Calculations on Chevrel phase LiMo6Se8 (geometry optimized at the r²SCAN level) with r2SCAN + Boltzmann transport with a constant mean free path (remark: this method missed its lab check; the mean Hall coefficient's sign depends on the scattering that is assumed; the bands' parts of the mean Hall coefficient nearly cancel, so unequal scattering could change even its sign) yield an ordinary Hall coefficient for B ∥ a and ωcτ ≪ 1 at 295 K (RH < 0 for electrons) of 2.50 ×10⁻¹⁰ m³/C, a 295 K low-field ordinary Hall coefficient (B along c, electrons negative, holes positive) of -3.11 ×10⁻¹⁰ m³/C and a direction-averaged initial slope dρ_H/dB of the ordinary Hall resistivity at 295 K (negative if electron-like) of 0.630 ×10⁻¹⁰ m³/C.

With r2SCAN + Boltzmann transport with a constant mean free path, we obtain for 6H-CaAlSi (geometry optimized at the r²SCAN level) (remark: this method missed its lab check; the mean Hall coefficient's sign depends on the scattering that is assumed; the bands' parts of the mean Hall coefficient nearly cancel, so unequal scattering could change even its sign; so anisotropic that a polycrystal's value can lie far from the mean) an ordinary Hall coefficient for B ∥ a and ωcτ ≪ 1 at 295 K (RH < 0 for electrons) of -0.010 ×10⁻¹⁰ m³/C, a 295 K low-field ordinary Hall coefficient (B along c, electrons negative, holes positive) of -1.86 ×10⁻¹⁰ m³/C and a direction-averaged initial slope dρ_H/dB of the ordinary Hall resistivity at 295 K (negative if electron-like) of -0.625 ×10⁻¹⁰ m³/C.

With LAK + Boltzmann transport with a constant mean free path, we obtain for filled skutterudite LaFe4P12 (geometry optimized at the r²SCAN level) (remark: the same calculation in r2SCAN missed its lab check) a normal Hall coefficient at 295 K (low field, negative for n-type conduction) of 8.72 ×10⁻¹⁰ m³/C.

With HSE06 + Boltzmann transport with a constant relaxation time, we obtain for primitive tetragonal YRh4B4 (geometry optimized at the r²SCAN level) (remark: the same calculation in r2SCAN missed its lab check on Hall coefficients for a constant mean free path) an ordinary Hall coefficient for B ∥ a and ωcτ ≪ 1 at 295 K (RH < 0 for electrons) of -1.17 ×10⁻¹⁰ m³/C, a 295 K low-field ordinary Hall coefficient (B along c, electrons negative, holes positive) of -3.41 ×10⁻¹⁰ m³/C and a direction-averaged initial slope dρ_H/dB of the ordinary Hall resistivity at 295 K (negative if electron-like) of -1.92 ×10⁻¹⁰ m³/C.

Calculations on L12 LaTl3 (Pm-3m) with PBEsol + Boltzmann transport with electron-phonon scattering (remark: the same calculation in r2SCAN missed its lab check on Hall coefficients for a constant mean free path) yield a normal Hall coefficient at 295 K (low field, negative for n-type conduction) of -2.82 ×10⁻¹⁰ m³/C and a phonon-limited μH(295 K) of 14 cm² V⁻¹ s⁻¹.

With PBEsol + Boltzmann transport with a constant relaxation time, we obtain for LiSn (P2/m) (r2SCAN structure, axes b < a < c) (remark: the same calculation in r2SCAN missed its lab check on Hall coefficients for a constant mean free path; so anisotropic that a polycrystal's value can lie far from the mean) a direction-averaged initial slope dρ_H/dB of the ordinary Hall resistivity at 295 K (negative if electron-like) of 0.627 ×10⁻¹⁰ m³/C.

With PBEsol + Boltzmann transport with a constant relaxation time, we obtain for orthorhombic PtGe2 (Pnnm) (at the r2SCAN equilibrium geometry, lattice constants ordered c < a < b) (remark: the same calculation in r2SCAN missed its lab check on Hall coefficients for a constant mean free path) an ordinary Hall coefficient for B ∥ a and ωcτ ≪ 1 at 295 K (RH < 0 for electrons) of 6.91 ×10⁻¹⁰ m³/C, a normal Hall coefficient at 295 K (low field along b, negative for n-type conduction) of 5.36 ×10⁻¹⁰ m³/C, a 295 K low-field ordinary Hall coefficient (B along c, electrons negative, holes positive) of 4.81 ×10⁻¹⁰ m³/C and a direction-averaged initial slope dρ_H/dB of the ordinary Hall resistivity at 295 K (negative if electron-like) of 5.70 ×10⁻¹⁰ m³/C.

Calculations on hexagonal Y2Ni12As7 (P-6) (geometry optimized at the r²SCAN level) with r2SCAN+SOC + Boltzmann transport with a constant relaxation time (remark: the same calculation in r2SCAN missed its lab check on Hall coefficients for a constant mean free path; so anisotropic that a polycrystal's value can lie far from the mean) yield an ordinary Hall coefficient for B ∥ a and ωcτ ≪ 1 at 295 K (RH < 0 for electrons) of 3.67 ×10⁻¹⁰ m³/C, a 295 K low-field ordinary Hall coefficient (B along c, electrons negative, holes positive) of 5.00 ×10⁻¹⁰ m³/C and a direction-averaged initial slope dρ_H/dB of the ordinary Hall resistivity at 295 K (negative if electron-like) of 4.11 ×10⁻¹⁰ m³/C.